DFT results

With DFT (r2SCAN), we obtain for Rh₃BSb (space group P6₃/m, #176) (rich: B) an E_surf for the lowest-energy termination of the most easily formed face in the B-rich limit of 1.29 J m-2 and a work function ϕ (energetically favoured facet and termination, most boron-rich conditions) of 4.79 eV.

With DFT (r2SCAN), we obtain for MoB-type WB an E_surf for the lowest-energy termination of the most easily formed face in the B-rich limit of 2.72 J m-2 and a work function Φ for the most stable facet and termination at the B-rich limit of 4.57 eV.